ThK$_2$F$_6$ (P$\bar{6}$2m), at T = 300 K by r2SCAN => frequency below which heat is carried (50%) 48 cm-1, frequency below which heat is carried (90%) 228 cm-1
D03 Co$_3$Fe, at T = 300 K by r2SCAN => frequency below which heat is carried (50%) 173 cm-1, frequency below which heat is carried (90%) 232 cm-1
InLaPO (R$\bar{3}$m), at T = 600 K by r2SCAN => frequency below which heat is carried (50%) 43 cm-1, frequency below which heat is carried (90%) 110 cm-1
Cr$_4$GaAuS$_8$ (F$\bar{4}$3m), at T = 300 K by r2SCAN => frequency below which heat is carried (50%) 46 cm-1, frequency below which heat is carried (90%) 187 cm-1
Ni2GaSeS2 (P1), at 600 K by r2SCAN => frequency below which heat is carried (50%) 43 cm-1, frequency below which heat is carried (90%) 120 cm-1
NiSiSe$_3$ (C2/m), at T = 600 K by r²SCAN+rVV10 => frequency below which heat is carried (50%) 66 cm-1, frequency below which heat is carried (90%) 138 cm-1
Sc6TeO12 (R-3), at 300 K by r2SCAN => frequency below which heat is carried (50%) 77 cm-1, frequency below which heat is carried (90%) 238 cm-1
MnMgGe$_2$O$_6$ (C2/c), at T = 300 K by r²SCAN+U => frequency below which heat is carried (50%) 69 cm-1, frequency below which heat is carried (90%) 204 cm-1
BeGeAsP (I212121), at 300 K by r2SCAN => frequency below which heat is carried (50%) 67 cm-1, frequency below which heat is carried (90%) 107 cm-1
Al$_2$GaP$_3$ (Cc), at T = 300 K by r2SCAN => frequency below which heat is carried (50%) 60 cm-1, frequency below which heat is carried (90%) 160 cm-1
manganese telluride (F$\bar{4}$3m), at T = 300 K by r²SCAN+rVV10 => frequency below which heat is carried (50%) 28 cm-1, frequency below which heat is carried (90%) 52 cm-1
SmKF$_4$ (Pnma), at T = 300 K by r2SCAN => frequency below which heat is carried (50%) 54 cm-1, frequency below which heat is carried (90%) 143 cm-1
monoclinic lanthanum disulfide, at T = 600 K by r2SCAN => frequency below which heat is carried (50%) 54 cm-1, frequency below which heat is carried (90%) 135 cm-1
ScY$_2$K$_3$S$_6$ (C2/m), at T = 600 K by r²SCAN+rVV10 => frequency below which heat is carried (50%) 64 cm-1, frequency below which heat is carried (90%) 145 cm-1
witherite (barium carbonate), at T = 300 K by r2SCAN => frequency below which heat is carried (50%) 52 cm-1, frequency below which heat is carried (90%) 117 cm-1
FeCuYBaO$_5$ (P4mm), at T = 600 K by r²SCAN+U => frequency below which heat is carried (50%) 70 cm-1, frequency below which heat is carried (90%) 359 cm-1
CoMg$_2$F$_6$ (R3), at T = 300 K by r²SCAN+U => frequency below which heat is carried (50%) 62 cm-1, frequency below which heat is carried (90%) 173 cm-1
Mn$_5$Ge$_3$ (P6$_3$/mcm), at T = 300 K by r2SCAN => frequency below which heat is carried (50%) 86 cm-1, frequency below which heat is carried (90%) 226 cm-1
LiAlAs2O7 (C2), at 600 K by r2SCAN => frequency below which heat is carried (50%) 85 cm-1, frequency below which heat is carried (90%) 322 cm-1
PtNiF$_6$ (P$\bar{3}$1c), at T = 600 K by r²SCAN+U => frequency below which heat is carried (50%) 58 cm-1, frequency below which heat is carried (90%) 167 cm-1
orthorhombic europium(II) iodide (Pbca), at T = 300 K by r²SCAN+rVV10 => frequency below which heat is carried (50%) 23 cm-1, frequency below which heat is carried (90%) 73 cm-1
MnLaOTe$_2$ (C2/m), at T = 300 K by r2SCAN => frequency below which heat is carried (50%) 51 cm-1, frequency below which heat is carried (90%) 90 cm-1
RbKCa2Sb2 (P4mm), at 300 K by r²SCAN+rVV10 => frequency below which heat is carried (50%) 34 cm-1, frequency below which heat is carried (90%) 188 cm-1
SnInCo$_3$S$_2$ (R$\bar{3}$m), at T = 600 K by r2SCAN => frequency below which heat is carried (50%) 87 cm-1, frequency below which heat is carried (90%) 232 cm-1
Ca$_2$P$_2$Se$_6$ (R$\bar{3}$), at T = 600 K by r²SCAN+rVV10 => frequency below which heat is carried (50%) 36 cm-1, frequency below which heat is carried (90%) 98 cm-1
Li4Be3(PO4)3Cl (P-43n), at 600 K by r2SCAN => frequency below which heat is carried (50%) 65 cm-1, frequency below which heat is carried (90%) 171 cm-1
HfTiO4 (P-1), at 300 K by r2SCAN => frequency below which heat is carried (50%) 69 cm-1, frequency below which heat is carried (90%) 299 cm-1
Y$_2$CaS$_4$ (Pnma), at T = 600 K by r2SCAN => frequency below which heat is carried (50%) 55 cm-1, frequency below which heat is carried (90%) 142 cm-1